{"formula": "β-Ga2O3", "case": "carbon substitutional on oxygen paired with a germanium substitutional on gallium, charge -1, on the O site with 4 Ga at 1.87 to 2.07 Å and the Ga site with 4 O at 1.84 to 1.87 Å, atom: Ga with 1 C at 1.95 Å and 5 O at 1.96 to 2.23 Å, 1.9 Å from the defect", "xc": "PBEsol ΔSCF on r2SCAN geometries", "remark": "such values missed their lab check, which had only other elements", "Ga 2p core-level shift relative to the same site in the perfect crystal [eV]": -1.04, "Ga 2p core-level binding energy shift relative to the average over Ga sites in the perfect crystal [eV]": -1.11}
{"formula": "wurtzite Al0.83Sc0.17N with compensating vacancies on 4.17% of the cation sites and compensating vacancies on 4.17% of the N sites", "case": "stress-free, one quasi-random Al38Sc8N46 cell, single domain", "xc": "HSE", "elastic stiffness coefficient c11 (Voigt notation) [GPa]": 304, "elastic stiffness coefficient c12 (Voigt notation) [GPa]": 133, "elastic stiffness coefficient c13 (Voigt notation) [GPa]": 110, "elastic stiffness coefficient c33 (Voigt notation) [GPa]": 210, "elastic stiffness coefficient c44 (Voigt notation) [GPa]": 99}